| formula | case | functional | remark | result |
|---|---|---|---|---|
| AlH2Cp adsorbed on Al-terminated θ-CuAl2(001) | - | rev-vdW-DF2 | - | shortest bond from adsorbate Al to surface Al 2.59 angstrom; nearest-neighbour H_ads–Al_surf distance 1.71 angstrom; length of the longest Al-C bond within the adsorbed species 2.50 angstrom; longest C-C bond length in the adsorbate 1.43 angstrom; length of the longest Al-H bond within the adsorbed species 1.82 angstrom |
| AlH(CH3)2 adsorbate on γ-phase TiAl(110) with Al termination | - | rev-vdW-DF2 | - | shortest bond from adsorbate Al to surface Al 2.54 angstrom; nearest-neighbour Al_ads–Ti_surf distance 2.75 angstrom; nearest-neighbour C_ads–Al_surf distance 2.13 angstrom; nearest-neighbour H_ads–Ti_surf distance 1.87 angstrom; nearest-neighbour H_ads–Al_surf distance 2.03 angstrom; length of the longest Al-C bond within the adsorbed species 2.31 angstrom |
| AlEt3 adsorbed on bare α-Al2O3(0001) | coverage 0.73 per nm², intact | r2SCAN+rVV10 | at best metastable, as a reacted form is lower in r2SCAN+rVV10 | shortest adsorbate Al–surface Al bond length 2.81 angstrom; shortest interfacial C-Al bond, adsorbate C to substrate Al 2.04 angstrom; shortest interfacial Al-O bond, adsorbate Al to substrate O 1.87 angstrom; largest-magnitude change in Al-C bond length on adsorption (signed) 0.327 angstrom; largest-magnitude change in C-H bond length on adsorption (signed) 0.026 angstrom; largest-magnitude change in C-C bond length on adsorption (signed) 0.010 angstrom |
| Al(CH3)3 adsorbed on Al/Sc-terminated Al3Sc(111) precovered with 16.4 Al per nm² | 1.16 nm² cell | rev-vdW-DF2 | the surface itself rearranges; an adsorbed state may be short-lived | shortest bond from adsorbate Al to surface Al 2.65 angstrom; nearest-neighbour C_ads–Al_surf distance 2.08 angstrom; length of the longest Al-C bond within the adsorbed species 2.36 angstrom |